DFT results

Task: estimate the HSE06 result for tetragonal Ga2ZnPtBa [I-4m2].
Answer: calculated electronic band gap 0.00 eV

Task: estimate the HSE06 result for MgHg2Zn3Te6 [Pmm2] (at 4 GPa).
Answer: electron effective mass m* 0.11 mₑ